DFT results

We ran RPBE//rev-vdW-DF2 on the dissociation of adsorbed CHCHC into adsorbed CHC and CH on the Ru/Si-terminated (110) surface of CsCl-structured RuSi bearing 14.4 Si atoms per nm² (slab cell with a surface area of 0.97 nm²) (remark: not checked against measurements; the surface itself rearranges; an adsorbed state may be short-lived; the products may have a lower form, or attract) and found that its reaction energy relative to isolated adsorbed species, without coadsorbate interactions is 0.17 eV.